Calculated properties

According to r2SCAN+rVV10, a cubic CrN(100)/tetragonal MgF₂(101) junction has a work of separation of 1.02 J/m², a shortest distance across of 2.05 Å and an interface dipole of 0.0505 eV.